Calculated properties

Formula; Space group; System; Functional; Remark; Result
Co2NiPt; I-4m2; -; r²SCAN; -; "V_zz(Ni) 0.53 ×10²¹ V/m²; modulus of the nickel nuclear quadrupole coupling e²Qq/h 2.07 MHz; Ni NQR frequency ν_NQR (highest line) 1.04 MHz; V_zz(Pt) 2.49 ×10²¹ V/m²; EFG asymmetry parameter η at the Pt site 0.00"
Ba2LaCr2TaO8; P4/mmm; -; r2SCAN with spin–orbit coupling; -; Cr orbital magnetic moment (spin quantization axis along a) -0.013 Bohr magnetons
Cs2HgZn3F12; C2/m; -; r²SCAN; -; "modulus of the mercury nuclear quadrupole coupling e²Qq/h 98.6 MHz; Hg NQR frequency ν_NQR (highest line) 51.1 MHz"
PtSiSb; Pbca; -; r2SCAN with spin–orbit coupling; The undoped crystal's own electrons and holes change the coefficient by 10 μV/K or more up to 10¹⁸ per cm³ at 300 K, up to 10¹⁹ at 600 K and up to 10²⁰ at 900 K, and the second set's often at heavier doping and lower temperature too. Those values hang on the gap, and on giving electrons and holes the same relaxation time. HSE06 gives these bands a gap of 0.40 eV; intrinsic Seebeck coefficient along the c axis at 900 K 170 μV K⁻¹
Sn4SeS3; Pm; -; r2SCAN with spin–orbit coupling; The undoped crystal's own electrons and holes change the coefficient by 10 μV/K or more up to 10¹⁸ per cm³ at 900 K, and the second set's often at heavier doping and lower temperature too. Those values hang on the gap, and on giving electrons and holes the same relaxation time. r2SCAN usually makes a gap too narrow. HSE06 gives these bands a gap of 0.99 eV; S (undoped, highest-σ direction, 600 K) -13 μV K⁻¹
TeSe; P1; mobile holes (h⁺); HSE06 with spin–orbit coupling; -; maximum S²σ/τ at 300 K for abs(S) ≥ 100 μV/K 24 ×10¹⁰ W/(m K² s)
Ti6FeGa2; P-62m; -; r2SCAN with spin–orbit coupling; -; "magnetocrystalline anisotropy K 0.011 MJ/m³; magnetic anisotropy ΔE 0.0097 meV per magnetic atom"
Y40O60 glass (at.%); -; tantalum on the yttrium site (Ta(Y)); HSE06; "this method missed its lab check; a learned potential made the glass"; standard deviation of the vertical 0 → +1 trap level above the valence band edge, taken over sites 0.25 eV
Ca2MgAuN; P4/mmm; -; r²SCAN; -; "V_zz(Au) 8.75 ×10²¹ V/m²; EFG asymmetry parameter η at the Au site 0.00; modulus of the gold nuclear quadrupole coupling e²Qq/h 116 MHz; Au NQR frequency ν_NQR (highest line) 57.9 MHz"
Ba4Zr3O10; I4/mmm; Nb on Zr's site, site 2a at 0 0 0, in the growth that favours it most; r2SCAN with HSE06 band edges; further charges may be stable; "formation energy at the VBM for charge state +1 -3.78 eV; formation energy at the VBM for charge state -1 4.90 eV; formation energy at the VBM for charge state -2 9.55 eV"
ScRhAu; P63/mmc; -; r²SCAN; -; "V_zz(Au) -9.44 ×10²¹ V/m²; EFG asymmetry parameter η at the Au site 0.00; modulus of the gold nuclear quadrupole coupling e²Qq/h 125 MHz; Au NQR frequency ν_NQR (highest line) 62.5 MHz"
Na2Si2O5 (disodium disilicate); Pbcn; temp. 300 K; r²SCAN; -; "median free path ℓ of the phonons that carry heat 10 nm; median relaxation time τ of the heat carriers 3.2 ps"
Zr3RhIrIn3; P-6; 193Ir Mössbauer spectroscopy; r²SCAN; -; "QS(Ir) 4.32 mm/s; V_zz(Ir) 28.0 ×10²¹ V/m²; EFG asymmetry parameter η at the Ir site 0.00"
LaAuSb2; P4/nmm; -; vdW-DF3-opt2; -; compression modulus 71 GPa
Sb24Se76 glass; -; -; a learned potential; the network and its density may be an artifact of the potential; average coordination number Z 2.326
Li2CaGeO4 (lithium calcium germanate); I-42m; -; r²SCAN; -; hole polaron effective mass 11 m₀